DFT results

DFT (r2SCAN) predicts that cubic Ca2Si has a frequency of the most intense IR-active phonon of 227 cm⁻¹, a band strength A of the most intense IR absorption of 1789 km/mol, an IR intensity summed over all modes of 1789 km/mol and a highest longitudinal-optic (LO) polar mode frequency of 292 cm⁻¹.